Calculated properties

r²SCAN+rVV10 predicts that Rh substituting for Ge (Rh_Ge) in Ge4SeS3 [P-1] (an ordered alloy, on the 2i site with 2 S + 1 Se neighbours at a mean 2.48 Å) (remark: this charge state isn't settled) has a distance from the Rh atom to its nearest neighbour, S (charge -1) of 2.32 Å and a displacement of the Rh atom from the lattice site (charge -1) of 0.90 Å.